[r²SCAN+rVV10] adsorption structure of MoCl5 on bare, non-hydroxylated α-Al2O3(0001), coverage 0.73 per nm², reacted: split into MoCl4 (on Al and O) and Cl (on Al), 1 Mo-Cl bond opened (remark: not checked against measurements; other products may be lower): reactive adsorption energy from the gas (negative if exothermic) = -3.15 eV
[ωB97M-V//ωB97X-D3(BJ)] gas-phase dissociation SiMeCl⁺ → SiCl⁺ + CH3 (remark: not checked against measurements): dissociation energy at 0 K = 1.75 eV
[PBEsol on r²SCAN+rVV10 geometries] free-standing β-Ga2O3 (001) slab (C2/m phase) with 2 cation layers, indexed with a = 12.2 Å, b = 3.0 Å, c = 5.8 Å, no adsorbates (remark: not checked against measurements; the film left that phase as it relaxed, and what it became depends on the search): excess energy per surface area (mean of both faces, relative to the crystal) = 0.848 J/m², energy relative to the bulk β (C2/m) phase = 492.8 meV per cation, magnitude of the difference between its faces' vacuum levels = 0.00 eV
[rev-vdW-DF2 on r²SCAN+rVV10 geometries] Si28B6P4O75 model of BPSG with three B and two P for every 14 Si, reaction P-O + H2 → P-H + H-O of one molecule with one P-O bond, at one 1.56 Å bond between the attacked P (bonded to 4 O) and the leaving O (bonded to 1 P and 1 Si, bond angle 152°), selected for its low transition state (remark: not checked against measurements; the glass is a bond-switching model): energy of the molecule beside the bond before it reacts (relative to the free gas and the empty glass) = 0.37 eV
[r²SCAN-D4//ωB97X-D3(BJ)] the gas-phase dissociative electron attachment e⁻ + SiCl3(StBu) → SiCl2(StBu) + Cl⁻ (remark: not checked against measurements): thermochemical threshold energy at 0 K = 0.90 eV
[detailed balance with unit sticking on optB88-vdW//rev-vdW-DF2] C2H4 adspecies on the Si termination of Mo5Si3(110) (remark: the same calculation in rev-vdW-DF2 missed its lab check on binding energies): log10 of the desorption rate constant in s⁻¹ (200 °C) = 2.3, log10 of the desorption rate constant in s⁻¹ (300 °C) = 4.8, log10 of the desorption rate constant in s⁻¹ (400 °C) = 6.5
[optB86b-vdW on r²SCAN geometries] TiB2 [P6/mmm], neutral Ti vacancy, rich limits set by the pure elements or spontaneous vacancies, ignoring other compounds (remark: not checked against measurements; may not be converged with the cell's size): formation energy (Ti-rich) = 5.27 eV, formation energy (B-rich) = 1.98 eV
[B2GP-PLYP-D3(BJ)//ωB97X-D3(BJ)] gas-phase reaction e + MoHCl → MoH + Cl⁺ + 2e (remark: not checked against measurements): thermochemical threshold energy at 0 K = 16.81 eV
[r2SCAN] antipolar Pbca-ZrO2 with 18.8% of the host cations replaced by neodymium and 4.69% of the oxygen sites left vacant to compensate, 0 GPa, Zr26Nd6O61 quasirandom supercell, single configuration (remark: not checked against measurements): energy relative to the monoclinic phase = 2.3 meV per formula unit
[ωB97M-V//ωB97X-D3(BJ)] gaseous Mo(CO)(NO), name: carbonyl(nitrosyl)molybdenum (remark: the quartet is spin-contaminated, so the true gap may differ much; a ground state's spin is unsure): electronic energy of the quartet relative to the doublet = 0.01 eV
[r2SCAN] Σ3 (111)[1-10] symmetric tilt grain boundary in bcc Fe (remark: not checked against measurements): work of cleaving the perfect crystal on the boundary's planes = 5.53 J/m²
[PBEsol + non-self-consistent spin-orbit coupling on rescaled r²SCAN geometries] cubic Rh [Fm-3m], free-standing (111) nanofilm (thickness 1.1 nm), at 300 K, for charge transport in the [1-21] direction in a slab of 5 atomic planes (remark: not checked against measurements; functionals differ widely on its moments): ballistic conductance per width (Fermi level shifted by -0.2 eV) = 26.8 G₀/nm, ballistic conductance per width (Fermi level shifted by -0.1 eV) = 25.7 G₀/nm, ballistic conductance per width (Fermi level shifted by +0.1 eV) = 25.0 G₀/nm, ballistic conductance per width (Fermi level shifted by +0.2 eV) = 24.7 G₀/nm